[SevenNet-l3i5 (machine-learned potential)] tetragonal TlGaTe2 (#140), Cd_Ga, 1-in-8 replacement: energy of substitution = 0.1 eV
[LDA] monoclinic Ti6CN5 (#12): mean density of states in a window of roughly ±0.4 eV centred on EF = 0.382 states/eV per atom
[PBE] WSe2, V substituting for W in a sheet, 1 in 12 (remark: doubtful: it includes the strain energy of another functional's geometry): energy of substitution = -0.3 eV
[PW91] schreibersite (Fe3P), S_P, with 12.5% sulfur: mean density of states in a window of roughly ±0.4 eV centred on EF = 0.842 states/eV per atom, electron spin polarization in an energy window around EF = -41.46 %, M_tot per cell = 48.4 μB, maximum spin magnetic moment on a single atom = 2.358 μB
[PBE+D3(BJ)] trigonal HfSnS4 (#156), P_S (site 3 of 4), with 25% phosphorus: unit-cell edge length a = 3.568 Å, unit-cell parameter c = 11.90 Å, mean dopant-site bond length (CN = 3) = 2.688 Å, lattice volume change on a per-atom basis = -1.656 %
[LDA] trigonal HfSSe (#156), two-dimensional structure, number of layers: 5 (remark: doubtful): VBM depth below vacuum = 6.0 eV
[PBEsol] orthorhombic Pb2SnSe3 (100) (#71), film 4.3 angstroms in thickness: γ_surf = 0.3 J/m²
[r²SCAN] rhombohedral ordered Mg0.5Zn0.5Se (10-10) (#166), film 7.7 angstroms in thickness: mean distance to the closest neighbouring atom = 2.452 Å, geometric slab thickness excluding atomic radii = 7.271 Å, shortest interatomic distance = 2.352 Å